First-principles data

rev-vdW-DF2 gives Rh(hfac)(CO)2* → Rh(CF3C(O)CC(CF3)O)(CO)2* + H* on Rh(211) + 11.2 B/nm² (1.78 nm² cell, hfac: hexafluoroacetylacetonate) (remark: this method missed its lab check on clean surfaces' barriers; the surface itself rearranges) a forward activation barrier from the adsorbed reactant of 0.99 eV and a transition-state energy referenced to the vapour-phase reactant of -2.28 eV.

r2SCAN+rVV10//rev-vdW-DF2 predicts that the reaction Al(iPr-amd)(C2H5)* → Al(C2H5)* + iPr-amd* on Al/Cu-terminated η2-CuAl(001) (axes b < c < a) (iPr-amd: N,N'-diisopropylacetamidinate) (remark: the same calculation in rev-vdW-DF2 missed its lab check; a much lower path may exist) has a forward activation barrier from the adsorbed reactant of 1.36 eV.

rev-vdW-DF2 predicts that HCOOH(ads) → HCOO(ads) + H(ads) on Mo(110) at a C6H6 precoverage of 1.7 nm⁻² (1.75 nm² cell) (remark: this method missed its lab check on clean surfaces' barriers) has a forward activation barrier from the adsorbed reactant of 0.51 eV and an E_TS − E(separately adsorbed products) of 1.71 eV.

rev-vdW-DF2 predicts that the reaction Ru(C2H5)Cp(CO)2* → RuCp(CO)2* + C2H5* on Ru(0001) precovered with 7.5 NH per nm² (1.59 nm² cell) (remark: this method missed its lab check on clean surfaces' barriers; the layer has a lower arrangement that the search missed) has a forward activation barrier from the adsorbed reactant of 1.07 eV.

rev-vdW-DF2 gives the reaction (EtCp)* → cyclo[C(CHCH3)CHCHCHCH]* + H* on Co/Si-terminated CoSi2(110) (remark: this method missed its lab check) a forward activation barrier from the adsorbed reactant of 0.14 eV.

optB88-vdW//rev-vdW-DF2 gives the reaction Pt(CH3)2(cod)* → Pt(CH2)(CH3)(cod)* + H* on Pt(111) (cod: 1,5-cyclooctadiene) (remark: the same calculation in rev-vdW-DF2 missed its lab check; it probably has a faster way to split) a forward activation barrier from the adsorbed reactant of 0.88 eV and a transition-state energy referenced to the vapour-phase reactant of -1.30 eV.

optB88-vdW//rev-vdW-DF2 predicts that the reaction Al(CH3CH(CH2)CH3)2Cl* → Al(CH3CH(CH2)CH3)2* + Cl* on Al/Cu-terminated θ-CuAl2(101) (remark: the same calculation in rev-vdW-DF2 missed its lab check) has a forward activation barrier from the adsorbed reactant of 0.06 eV and a transition-state energy referenced to the vapour-phase reactant of -1.60 eV.

optB88-vdW//rev-vdW-DF2 gives the reaction Ni(tmeda)Cl2* → Ni(CH3N(CH2)CH2CH2N(CH3)CH3)Cl2* + H* on Al/Ni-terminated NiAl(110) precovered with 7.3 CH3 per nm² (1.64 nm² cell, tmeda: tetramethylethylenediamine) (remark: the same calculation in rev-vdW-DF2 missed its lab check on clean surfaces' barriers; further bonds break past the saddle) a forward activation barrier from the adsorbed reactant of 1.33 eV and a transition-state destabilization relative to the clean surface, both energies referenced to the gas (positive = less stable) of 0.37 eV.

rev-vdW-DF2 predicts that the reaction Ni(iPr-dad)2* → Ni(iPr-dad)* + iPr-dad* on Ni/Si-terminated NiSi(111) precovered with 1.3 N(CH3)2 per nm² (1.54 nm² cell, iPr-dad: 1,4-diisopropyl-1,4-diazabutadiene) (remark: this method missed its lab check on clean surfaces' barriers; the barrier may be too high, as the path starts above the reactants' lowest state; DFT didn't follow the whole path) has a forward activation barrier from the adsorbed reactant of 0.87 eV.

RPBE//rev-vdW-DF2 predicts that the reaction SiCl4* → SiCl3* + Cl* on Ru/Si-terminated CsCl-type RuSi(110) with 6.2 CO per nm² preadsorbed (0.97 nm² cell) (remark: DFT didn't follow the whole path; the reactant is unbound in this method, so this means little) has a forward activation barrier from the adsorbed reactant of 1.93 eV.

RPBE//rev-vdW-DF2 gives the reaction Ir(CH2CHCHCH2)(Cp)* → Ir(Cp)* + CH2CHCHCH2* on Ir(211) precovered with 7.7 O per nm² (1.82 nm² cell) (remark: the reactant is unbound in this method, so this means little) a forward activation barrier from the adsorbed reactant of 0.89 eV.

r2SCAN+rVV10//rev-vdW-DF2 gives TiCl4* → TiCl3* + Cl* on Si-terminated C54-TiSi2(111) with 5.9 I/nm² preadsorbed (1.36 nm² cell) (remark: the same calculation in rev-vdW-DF2 missed its lab check on clean surfaces' barriers; the layer has a lower arrangement that the search missed; only an estimate, as no saddle converged) a forward activation barrier from the adsorbed reactant of 0.52 eV.